Computed values

ordered Ta0.75Nb0.25PtSi (space group Pm, #6) | PET-OMat-S (machine-learned potential) | formation energy per atom -0.76 eV per atom
Sr2TiRuO6 (space group Fm-3m, #225), neutral Sr monovacancy, vs. pure elements, 40 atoms/cell | DFT (r2SCAN) | formation enthalpy 6.36 eV
ScGa2Al3N6 (space group P3m1, #156), neutral N monovacancy (site 2 of 6), supercell of 36 atoms | hybrid DFT (HSE06) | computed widest DOS gap near the Fermi level EF 1.420 eV | computed energy gap between occupied and unoccupied states 1.028 eV | total magnetization of the cell 1 Bohr magnetons | max. atomic spin moment ms 0.090 Bohr magnetons
1T-palladium ditelluride, Cl substitutional on Te, substitution level 1/36 | optB88-vdW | electronic density of states near the Fermi level (within about 0.4 eV) 0.492 states/eV per atom
VFe2S4 (space group Cm, #8) | DFT-PBEsol | formation energy per atom -0.77 eV per atom
NaGdCoWO6 (space group P21), Cu substituting for Co, 1 in 4 | HISS | total magnetization of the cell 38 Bohr magnetons | max. atomic spin moment ms 6.934 Bohr magnetons
GaAl4N2P3 (space group I-4m2, #119), (100) facet, 5.4 Å thick film | DFT (r2SCAN) | WF 4.63 eV
NbWTi2O8 (space group Cmm2), neutral Ti vacancy (site 2 of 2), 24-atom cell | hybrid DFT (HSE06) | electronic density of states near the Fermi level (within about 0.4 eV) 0.287 states/eV per atom